DFT results

wurtzite-type Al₀.₆₇Sc₀.₃₃N(0001) capacitor with Ti-terminated TiN(111) electrodes at zero bias, 8 cation planes thick, ordered alloy with zigzag chains of the rarer cation, rock-salt TiN strained to fit the film, abrupt single-domain model, with 1 N removed and 1 O added for each outermost cation at its top interface by RPBE on r2SCAN+rVV10 geometries (remark: not checked against measurements; the electrode is strained by up to 5.6%; a band edge is near the Fermi level in r2SCAN+rVV10, so carriers may spill into the film) → ΦBn(P↑) − ΦBn(P↓), averaged over both interfaces -1.07 eV
shorted FeCAP made of (001)-oriented Pca21 Hf₀.₅Zr₀.₅O₂ and (111)-oriented, titanium-terminated TiN electrodes, 8 cation planes thick, ordered alloy, rock-salt TiN strained to fit the film, abrupt single-domain model, polarization counted from cubic fluorite, with Ta in place of the metal of the electrode's first plane at its top interface by RPBE on r2SCAN+rVV10 geometries (remark: not checked against measurements) → ΦBn(P↑) − ΦBn(P↓), averaged over both interfaces 0.40 eV, excess energy of the P↑ state over the P↓ state -0.34 J/m^2